Computed values

With r2SCAN, we obtain for Li2Lu2Pd2SiGe (P3m1) (3 + 3 superlattice) a hole effective mass (harmonic mean over directions) of 0.212 m_0.
Calculations on Hg2ZnCdS4 (Cm) (1/1 superlattice) with r2SCAN yield a hole effective mass (harmonic mean over directions) of 0.240 m_0.